{"formula": "oxygen vacancy complexed with nitrogen in the vicinity of the interface of amorphous Al₂O₃ with bixbyite-type In₂O₃(001)", "case": "5.2 Å into the a-Al₂O₃ from interface 1", "xc": "HSE", "remark": "one site in one model; the passivant doesn't stay bonded at the defect; includes a wider rearrangement of the stack; this method missed its lab check", "transition level above valence band of bixbyite In2O3 (+4/+3) [eV]": 1.55}